{"compound": "perovskite SrTiO3 with 1 Sc for Ti and 1 Ta for Ti in 4 formula units", "system": "lowest arrangement found, stress-free, space group P1, pseudocubic axes a ≤ b ≤ c, single domain at 0 K and fixed strain", "method": "DFT (LDA)", "remark": "the same calculation in r2SCAN+rVV10 missed its lab check; a very soft mode makes the permittivity uncertain along one axis; functionals disagree over twofold along one direction; functionals disagree on how polar it is; the cell is polar, so this may be a frozen ferroelectric's response; omits the quantum motion that keeps real SrTiO3 non-polar", "mean static permittivity": 196, "static permittivity along a": 211, "static permittivity along b": 307, "static permittivity along c": 68.2}
{"compound": "vacancy-compensated Y-doped Hf₀.₅Zr₀.₅O₂ (monoclinic, P21/c) with 12.5% Y on cation sites and 3.12% vacancies on O sites", "system": "film constrained in plane to the (001) net of the polar phase, biaxially strained by +2%, own lowest-energy orientation, alloy modeled by one Hf₁₄Zr₁₄Y₄O₆₂ SQS", "method": "r²SCAN+rVV10", "remark": "not checked against measurements", "mean static permittivity (at fixed strain)": 18.1, "static permittivity normal to the film (at fixed strain, with its long axis in the film's plane and its twofold axis in the film's plane)": 20.2, "mean optical permittivity": 4.57, "lowest principal static permittivity (at fixed strain)": 15.8, "middle principal static permittivity (at fixed strain)": 18.4, "highest principal static permittivity (at fixed strain)": 20.2}
{"compound": "P42/nmc ZrO₂ containing 6.25 cation% Ge and non-compensating O vacancies on 3.12% of the O sublattice", "system": "unstressed, disorder represented by a single Zr₃₀Ge₂O₆₂ quasirandom cell", "method": "DFT-r2SCAN", "remark": "the same calculation in r2SCAN+rVV10 missed its lab check", "mean static permittivity (at fixed strain)": 42.2, "lowest principal static permittivity (at fixed strain)": 19.9, "middle principal static permittivity (at fixed strain)": 49.7, "highest principal static permittivity (at fixed strain)": 57.1}
{"compound": "polar orthorhombic (Pca21) HfO₂ with Zr on 75% of the cation sites", "system": "unstressed, disorder represented by a single Zr₂₄Hf₈O₆₄ quasirandom cell", "method": "DFT-r2SCAN", "mean static permittivity (at fixed strain)": 24.7, "static permittivity along the long axis a (at fixed strain)": 21.2, "static permittivity along b (at fixed strain)": 26.9, "static permittivity along the polar axis c (at fixed strain)": 26.0}
{"compound": "P42/nmc HfO₂ containing 3.12 cation% Sn and non-compensating O vacancies on 3.12% of the O sublattice", "system": "unstressed, disorder represented by a single Hf₃₁SnO₆₂ quasirandom cell", "method": "DFT (LDA)", "remark": "the same calculation in r2SCAN+rVV10 missed its lab check; the cell is held, and may deform if free; linear only in small fields; functionals disagree widely", "mean static permittivity (at fixed strain)": 55.4, "lowest principal static permittivity (at fixed strain)": 20.0, "middle principal static permittivity (at fixed strain)": 63.2, "highest principal static permittivity (at fixed strain)": 83.0}
{"compound": "tetragonal (P42/nmc) ZrO2 with Ga on 12.5% of the cation sites and F on 6.25% of the anion sites", "system": "stress-free, one quasi-random Zr28Ga4O60F4 cell", "method": "DFT-HSE06", "remark": "the same calculation in r2SCAN+rVV10 missed its lab check; the tetragonal cell is distorted, and is tetragonal only on average", "mean static permittivity (at fixed strain)": 31.7, "lowest principal static permittivity (at fixed strain)": 18.1, "middle principal static permittivity (at fixed strain)": 36.8, "highest principal static permittivity (at fixed strain)": 40.2}
{"compound": "vacancy-compensated Ba-doped HfO₂ (monoclinic, P21/c) with 3.12% Ba on cation sites and 1.56% vacancies on O sites", "system": "film constrained in plane to the (001) net of the polar phase, biaxially strained by 0%, own lowest-energy orientation, alloy modeled by one Hf₃₁BaO₆₃ SQS", "method": "DFT-PBEsol", "remark": "not checked against measurements", "mean static permittivity (at fixed strain)": 18.6, "static permittivity normal to the film (at fixed strain, with its long axis along the film's normal and its twofold axis in the film's plane)": 15.8, "mean optical permittivity": 4.97, "lowest principal static permittivity (at fixed strain)": 15.4, "middle principal static permittivity (at fixed strain)": 20.1, "highest principal static permittivity (at fixed strain)": 20.2}
{"compound": "Dy-doped tetragonal (P42/nmc) ZrO₂ with Dy on 6.25% of cation sites and compensating vacancies on 1.56% of O sites", "system": "unstressed, disorder represented by a single Zr₃₀Dy₂O₆₃ quasirandom cell", "method": "r²SCAN+rVV10", "remark": "this method missed its lab check", "mean static permittivity (at fixed strain)": 41.2, "lowest principal static permittivity (at fixed strain)": 20.9, "middle principal static permittivity (at fixed strain)": 50.9, "highest principal static permittivity (at fixed strain)": 51.8}
{"compound": "tetragonal (P42/nmc) HfO₂:Sc,F with Sc at a cation-site fraction of 6.25% and F at an anion-site fraction of 3.12%", "system": "unstressed, disorder represented by a single Hf₃₀Sc₂O₆₂F₂ quasirandom cell", "method": "r²SCAN+rVV10", "remark": "this method missed its lab check", "mean static permittivity (at fixed strain)": 68.0, "lowest principal static permittivity (at fixed strain)": 17.7, "middle principal static permittivity (at fixed strain)": 68.8, "highest principal static permittivity (at fixed strain)": 117.4}
{"compound": "vacancy-compensated La-doped Hf₀.₅Zr₀.₅O₂ (monoclinic, P21/c) with 18.8% La on cation sites and 4.69% vacancies on O sites", "system": "unstressed, disorder represented by a single Hf₁₃Zr₁₃La₆O₆₁ quasirandom cell", "method": "DFT-HSE06", "remark": "the monoclinic phase is strongly distorted", "mean static permittivity (at fixed strain)": 20.3, "lowest principal static permittivity (at fixed strain)": 17.5, "middle principal static permittivity (at fixed strain)": 20.4, "highest principal static permittivity (at fixed strain)": 23.1}
{"compound": "anatase-phase TiO₂ with 1 Ti replaced by Y and 1 O replaced by F in a cell of 16 formula units", "system": "lowest arrangement found, stress-free, space group Pm, the ideal anatase cell's axes a ≤ b, single domain at 0 K and fixed strain", "method": "DFT-PBEsol", "remark": "the same calculation in r2SCAN+rVV10 missed its lab check; the cell is polar, so this may be a frozen ferroelectric's response", "mean static permittivity": 50.8, "static permittivity along a": 55.0, "static permittivity along b": 69.6, "static permittivity along c": 27.9}
{"compound": "tetragonal (P42/nmc) Hf₀.₅Zr₀.₅O₂ co-doped with 12.5 at.% La and 12.5 at.% Nb (cation basis)", "system": "unstressed, disorder represented by a single Hf₁₂Zr₁₂La₄Nb₄O₆₄ quasirandom cell", "method": "DFT (LDA)", "remark": "the same calculation in r2SCAN+rVV10 missed its lab check; the tetragonal cell is distorted, and is tetragonal only on average", "mean static permittivity (at fixed strain)": 36.0, "lowest principal static permittivity (at fixed strain)": 26.2, "middle principal static permittivity (at fixed strain)": 40.6, "highest principal static permittivity (at fixed strain)": 41.3}
{"compound": "monoclinic (P21/c) ZrO2 with Ge on 12.5% of the cation sites, with the dopants clustered on neighbouring sites", "system": "stress-free, Zr28Ge4O64 cell", "method": "DFT-HSE06", "mean static permittivity (at fixed strain)": 19.9, "lowest principal static permittivity (at fixed strain)": 16.8, "middle principal static permittivity (at fixed strain)": 20.5, "highest principal static permittivity (at fixed strain)": 22.5}
{"compound": "polar orthorhombic (Pca21) HfO2 with Ca on 6.25% of the cation sites and compensating vacancies on 3.12% of the O sites", "system": "(001) film at 0% biaxial strain, one quasi-random Hf30Ca2O62 cell", "method": "DFT-PBEsol", "remark": "not checked against measurements", "mean static permittivity (at fixed strain)": 21.9, "static permittivity normal to the film (at fixed strain)": 22.9, "mean optical permittivity": 5.00, "static permittivity along the long axis a (at fixed strain)": 19.9, "static permittivity along b (at fixed strain)": 23.1, "static permittivity along the polar axis c (at fixed strain)": 22.9}
{"compound": "tetragonal P42/nmc phase of Hf₀.₅Zr₀.₅O₂ with Y (3.12% of cation sites) and Sc (3.12% of cation sites), charge-balanced by vacancies on 1.56% of the O sublattice", "system": "unstressed, disorder represented by a single Hf₁₅Zr₁₅YScO₆₃ quasirandom cell", "method": "DFT-PBEsol", "remark": "the same calculation in r2SCAN+rVV10 missed its lab check", "mean static permittivity (at fixed strain)": 55.3, "lowest principal static permittivity (at fixed strain)": 20.4, "middle principal static permittivity (at fixed strain)": 68.1, "highest principal static permittivity (at fixed strain)": 77.4}
{"compound": "vacancy-compensated Be-doped Hf₀.₅Zr₀.₅O₂ (monoclinic, P21/c) with 3.12% Be on cation sites and 1.56% vacancies on O sites", "system": "film constrained in plane to the (111) net of the polar phase, biaxially strained by -2%, own lowest-energy orientation, alloy modeled by one Zr₁₆Hf₁₅BeO₆₃ SQS", "method": "DFT-r2SCAN", "remark": "not checked against measurements; the monoclinic phase is strongly distorted", "mean static permittivity (at fixed strain)": 22.4, "static permittivity normal to the film (at fixed strain, with its long axis at about 55° to the film's normal, its twofold axis at about 55° to the film's normal and the normal within its acute angle)": 22.4, "mean optical permittivity": 4.65, "lowest principal static permittivity (at fixed strain)": 16.5, "middle principal static permittivity (at fixed strain)": 21.8, "highest principal static permittivity (at fixed strain)": 28.8}